| compound | space group | system | method | remark | result |
|---|---|---|---|---|---|
| TiAg | No. 123 | - | DFT (r2SCAN) | - | density of states within about 0.4 eV of the Fermi level 1.175 states/eV per atom; energy relative to the R-3m order -68.00 meV/atom |
| Ca3Ta2O3Te4 | P63 | - | hybrid DFT (HSE06) | doubtful: the average over energy may be far from the value at the Fermi level itself, and can even change the other way | density of states within about 0.4 eV of the Fermi level 0.260 states/eV per atom |
| TiMo₃S₂Se₄Te₂ | No. 156 | - | r2SCAN+rVV10 | - | density of states within about 0.4 eV of the Fermi level 0.223 states/eV per atom; spin polarisation near the Fermi level 25.14 %; largest spin moment on one atom 0.840 μB |
| HfZrPt12In2 | I4/mmm | +4.5% biaxial strain in the (110) plane | hybrid DFT (HSE06) | - | density of states within about 0.4 eV of the Fermi level 0.339 states/eV per atom; energy relative to the unstrained cell 41.68 meV/atom; mean in-plane stress, positive in tension 9.096 GPa |